DFT results

monoclinic iron(II) tantalate [No. 12]; DFT (PBEsol); magnetic moment: 0.4 Bohr magnetons per atom
Cd4MnS4Se [I-4], (100) surface, 9.2 Å film; DFT (r2SCAN); magnetic moment: 0.5 Bohr magnetons per atom
rhombohedral Ga1 Ni1 O3(0 0 1) [No. 148], 8.8 Å slab; hybrid DFT (HSE06); magnetic moment: 0.2 Bohr magnetons per atom
tetragonal As2 Gd1 Ni4(1 0 0) [No. 136], 10.8 Å slab; hybrid DFT (HSE06); magnetic moment: 1.4 Bohr magnetons per atom
Al1 Cu1 Mn1 Pt1, (110) surface slab, around 11 angstroms thick, outermost aluminum swapped out for indium; HISS; magnetic moment: 1.1 Bohr magnetons per atom
monoclinic copper tungstate(0 0 1) [No. 14], 5.3 Å slab; DFT (r2SCAN) (remark: not the ground state); magnetic moment: 0.2 Bohr magnetons per atom
TiPd4Ni3Ge4 [P-42m], (001) surface, 19.2 Å film; HISS; magnetic moment: 0.2 Bohr magnetons per atom
tetragonal Co1 Cu1 O1 Pd2 [No. 123]; r2SCAN-L; magnetic moment: 0.3 Bohr magnetons per atom
tetragonal Fe1 Mg1 Pd6 [No. 123]; DFT (r2SCAN); magnetic moment: 0.6 Bohr magnetons per atom
tetragonal Ag1 In2 Mn1 Se4 [No. 121]; hybrid DFT (HSE06); magnetic moment: 0.6 Bohr magnetons per atom
Rb2Cu2Mn2Te3S [C2]; DFT (r2SCAN) (remark: not the ground state); magnetic moment: 1.0 Bohr magnetons per atom
monoclinic S4 Sn1 V1(0 0 1) [No. 14], 12.4 Å slab; hybrid DFT (HSE06); magnetic moment: 0.2 Bohr magnetons per atom
tetragonal Au4 Er1(1 0 1) [No. 87], 3.5 Å slab; DFT-LDA; magnetic moment: 0.5 Bohr magnetons per atom
Cl6 Li1 Ti1 Tl2, (10-10) surface slab, ~12 Å thick, indexed on the ordered crystal's axes; DFT (r2SCAN); magnetic moment: 0.1 Bohr magnetons per atom
orthorhombic Co2 Ni3 Ru1 Ta2 [No. 38]; hybrid DFT (HSE06); magnetic moment: 0.3 Bohr magnetons per atom
GdTlTe2 [R-3m]; DFT (r2SCAN); magnetic moment: 1.8 Bohr magnetons per atom